DFT results

GGA-PBEsol predicts that B on the C site (next to 6 V) in V₃WC₄ (Pm3̄m, cubic) (doped with 6.25% boron) has a DOS within ~0.4 eV of EF of 0.540 states/eV per atom. revPBE predicts that a (111)-oriented slab of Rh (roughly 9 Å in thickness, outermost Rh sites occupied by Co) has a net magnetization of 1.35 Bohr magnetons per atom. SevenNet-0 (machine-learned potential) gives the wurtzite BeO (101̄0) surface (11.7-Å-thick slab) a surface energy per unit area of 1.21 J m-2. HSE06@PBE predicts that a neutral vacancy on the Al sublattice in AlN (biaxial ε∥ = +2.4% on (0001), 48 atoms/cell) has a calculated largest spacing between adjacent energy levels near the Fermi level of 2.876 eV, a calculated ε(lowest unoccupied) − ε(highest occupied) of 1.179 eV, a cell spin magnetic moment of 3 μB and a largest single-site spin moment (m_max) of 0.218 μB. When undoped AlN (P63mc) is measured, the band gap is 6.1 eV. PBE+D3(BJ) predicts that ordered Si₁.₅Ge₁.₅N₄ (C2, monoclinic) (remark: doubtful: it includes the strain energy of another functional's geometry) has a ΔE_mix vs. I4̄3d Ge₃N₄ and I4̄3d Si₃N₄ of 2.790 meV atom⁻¹. PBE+D3(BJ) predicts that a 2D sheet of GaTeCl (Pnnm, orthorhombic) (2-layer) has an ionization energy of 6.48 eV. LDA gives the (110) surface of CoPdGeSi (P4mm) (4.6 Å film) a work function φ of 5.00 eV. HSE06@PBE predicts that a neutral Be vacancy (site 1 of 3) in MgBe3O4 (Cm) (32-atom cell) has a calculated largest spacing between adjacent energy levels near the Fermi level of 4.436 eV, a calculated ε(lowest unoccupied) − ε(highest occupied) of 0.294 eV, a cell spin magnetic moment of 2 μB and a largest single-site spin moment (m_max) of 0.311 μB. WC gives Au (Fm-3m) a DOS within ~0.4 eV of EF of 0.307 states/eV per atom. GGA-PBEsol gives the FeB-type ZrGe (100) surface (14.2-Å-thick slab) (remark: doubtful: it includes the strain energy of another functional's geometry) a surface energy per unit area of 2.22 J m-2. GGA-PBE gives SnSi₄Ge₂C₃ (Imm2, orthorhombic) a DOS within ~0.4 eV of EF of 0.076 states/eV per atom and a ΔE_mix vs. Imm2 SnSi₄Ge₅ and Imm2 SnSi₄C₅ of 333.6 meV atom⁻¹. PBEsol+U gives a neutral vacancy on the Zn sublattice in ZnNi₃O₄ (R3̄m, rhombohedral) (32-atom supercell) (remark: doubtful: the moment doesn't fit the electron count, so bands are partly filled on this k-mesh) a cell spin magnetic moment of 1.262 μB and a largest single-site spin moment (m_max) of 1.645 μB.